DFT results

r²SCAN+rVV10 run on AlBN2 in R3m, #160, Ge atom occupying an Al lattice site (GeAl), site fraction 1/7 (remark: doubtful) finished: net spin moment of the cell = 0.156 μB, largest spin moment on one atom = 0.008 μB
PET-OMAD-S+D3(BJ) (machine-learned potential) run on BiPTa2O4S4 in Cm, #8 finished: volume = 17.3 Å³/atom
DFT-PBEsol run on In2SbBi in R3m, under +0.8% of biaxial strain in the (0001) plane ({111} on the underlying cubic axes) finished: lattice constant a = 4.720 Å, lattice constant c = 22.79 Å
r²SCAN+D3(BJ) run on WNbS3Se in P3m1, #156 (remark: doubtful: it includes the strain energy of another functional's geometry) finished: formation energy = -1.03 eV/atom
PBE+D3(BJ) run on In3GaSe4 in Pm finished: formation energy = -0.50 eV/atom
MACE-MPA-0 (machine-learned potential) run on NbTaN in P3m1, #156 finished: lowest optical phonon at the zone centre (negative if imaginary) = 111.5 cm⁻¹
DFT-PBE run on (110) alpha′-FeCo surface, 6.0 Å thick finished: work function = 4.85 eV
DFT-PBEsol run on ordered GaTe0.5Se0.5, ultrathin sheet finished: ionization potential = 5.53 eV
MACE-MPA-0 (machine-learned potential) run on Si2CGe in Pmn2_1, #31, Ga atom occupying a Si lattice site (GaSi) (4-fold site), site fraction 1/16 finished: substitution energy = -0.25 eV
DFT-PBEsol run on Ni2Co2Fe, thin film exposing the (100) face, around 11 Å in thickness, indices relative to the ordered structure's axes, outermost Co exchanged for Pt finished: mean distance to the nearest neighbour = 2.430 Å, height between the outermost atoms = 10.14 Å, distance from a replaced site to the nearest atom of the rest of the film = 2.488 Å
PBE0@PBE run on 1T-tin diselenide, ultrathin sheet, 2 monolayers finished: computed smallest direct gap = 2.245 eV [measured: bulk SnSe2 (CdI2 type (C6), P-3m1): smallest direct gap = 1.62 eV (direct transition, optical absorption)]
DFT-PBE run on (110) α-tungsten surface, 6.8 Å thick finished: work function = 4.81 eV [measured: work function = 5.3 eV (bcc, single crystal, (110) face, thermionic emission)]
PBE+D3(BJ) run on SnPtS4 in P2/m, sheet, 2 layers finished: hole mass (harmonic mean over directions) = 0.853 m_e
DFT-PBEsol run on (110) fluorite-type CuAl2 surface in Fm-3m, #225, 12.2 Å thick finished: work function = 4.52 eV
optB86b-vdW+U run on ordered Hf0.5Ti0.5O2, thin film exposing the (001) face, film thickness ~7 Å, plane indexed on the ordered lattice finished: computed smallest direct gap = 3.819 eV
DFT-PBEsol run on ZrSn3C4 in P-43m finished: electron effective mass = 0.39 m_e
DFT-PBEsol run on TiHf2N3 in C2/m, #12, Cl atom occupying a N lattice site (ClN) (site 2 of 2), site fraction 1/15 finished: substitution energy = 4.82 eV
DFT-PBE run on (001) nickel(II) sulfide surface in Fm-3m, #225, 4.7 Å thick finished: work function = 4.98 eV
DFT-PBE run on ordered Hf0.5Ti0.5N in P4/nmm, #129 finished: density of states within about 0.2 eV of the Fermi level = 0.396 states/eV per atom, shear modulus (Hill average) = 162.9 GPa, Young's modulus (Hill average) = 403.6 GPa, elastic constant C11 = 481.0 GPa, elastic constant C12 = 210.1 GPa, elastic constant C13 = 105.9 GPa
DFT-PBEsol run on (010) AlBNP surface in Cm, #8, 4.6 Å thick finished: work function = 4.38 eV
PBE+D3 run on BiSbI6 in R3, sheet, 1 layer finished: computed band gap = 2.31 eV
MACE-MPA-0 (machine-learned potential) run on In3Al3P2As4 in C222 finished: bulk modulus = 69 GPa
DFT-PBE run on (001) KO4Cl surface in Pnma, #62, 10.9 Å thick finished: computed smallest direct gap = 5.794 eV [measured: bulk KO4Cl (Pnma): band gap = 6.0 eV (approximate value)]
DFT-PBEsol run on C15 Pd2Sr, Ba atom occupying a Sr lattice site (BaSr), 25% Ba doping finished: density of states within about 0.4 eV of the Fermi level = 0.441 states/eV per atom
DFT-PBEsol run on ordered Sn0.1Si0.9 in I-4m2, #119 finished: lattice constant a = 3.916 Å, lattice constant c = 27.82 Å
DFT-PBE run on Si4Ge3C in P3m1, #156 (remark: doubtful: it includes the strain energy of another functional's geometry) finished: formation energy = 0.34 eV/atom
RPBE run on ZnGeN2 in P21/c, (010) surface, 9.6 Å film (remark: doubtful: it includes the strain energy of another functional's geometry) finished: surface energy = 1.23 J/m2
DFT-PBE run on (110) vanadium surface in Im-3m, #229, 16.7 Å thick finished: work function = 4.76 eV [measured: V (Im-3m): work function = 4.3 eV (bulk)]
DFT-r2SCAN run on (110) TaTiC2 surface in P4/mmm, #123, 6.6 Å thick finished: work function = 3.61 eV
revPBE run on NiCoIrSi6 in I4mm, #107 finished: density of states within about 0.2 eV of the Fermi level = 0.278 states/eV per atom
DFT-r2SCAN run on ordered AlP0.75As0.25 in Pm, #6 finished: lattice constant a = 6.403 Å, lattice constant b = 3.898 Å, lattice constant c = 6.748 Å, β of the conventional cell = 90.00 °
DFT (LDA) run on TaSeTe in R3m, #160, Bi atom occupying a Se lattice site (BiSe), 25% Bi doping finished: density of states within about 0.4 eV of the Fermi level = 0.703 states/eV per atom